## Ge4H, sheet, with Cl for the outermost H
HSE06 results
ionization potential: 6.2 eV